tetragonal copper mercury iodide by MS2 (remark: doubtful: it includes the strain energy of another functional's geometry) => formation energy -0.3 eV per atom
GaAl2N2Sb [P21, No. 4] by r²SCAN => formation energy -0.6 eV per atom
LiClF2 [C2/m, No. 12] by PET-MAD-S 1.6+D3(BJ) (machine-learned potential) => formation energy -1.8 eV per atom
Rh2PdZn3 [P4/mmm, No. 123] by r²SCAN => formation energy -0.5 eV per atom